DFT results

r2SCAN on r2SCAN+rVV10 geometries gives a surface Pt atom (bonded to 9 Pt, and to C of the adsorbate; 0.2 Å above the adsorbate-free surface's top heavy atom; one of 2 alike) beside intact adsorbed aniline on pristine Pt(111) (coverage 0.94 per nm²) a Pt Bader charge (ground state) of 0.04 e, a Bader charge on Pt in the core-hole state, including the charge of the hole of 0.09 e and a range (max − min) of Pt 4f7/2 shifts over like atoms in the initial-state approximation of 0.09 eV. r2SCAN predicts that interstitially incorporated Pt in amorphous TaB<sub>2</sub> (relaxed from the largest voids, mean over sites) (remark: a learned potential made the glass) has a Bader partial charge of platinum at rest, not at the saddle point of -0.88 e, a Bader volume of Pt at its equilibrium site of 17.2 Å3, a local magnetic moment of Pt in the relaxed position of 0 Bohr magnetons and a nearest-neighbor distance of Pt in the relaxed structure of 2.12 Å.